First-principles data

With vdW-DF-C09, we obtain for Zr4CoIrPt2Cu4Al4 (space group I-42m) (remark: doubtful: it includes the strain energy of another functional's geometry) a mixing enthalpy with respect to P-4m2 Zr2IrPtCu2Al2 and P-4m2 Zr2CoPtCu2Al2 of -3.754 meV per atom.